Formula & System & Functional & Remark & Specific resistance added to the clean boundary's [fΩ m²] & Specific resistance [fΩ m²] & Mean electron reflection probability [%] & Landauer conductance per area [×10¹⁵ S/m²] \\
\hline
Ti solute at the Σ9 (114)[1$\bar{1}$0] STGB in bcc W & on W sites, solute coverage 2.35 atoms/nm² & PBEsol + SOC + Landauer transport & the same calculation in r2SCAN missed its lab check on pure metals' clean boundaries; may not be converged & -0.080 & 1.51 & 55.0 & 0.3635 \\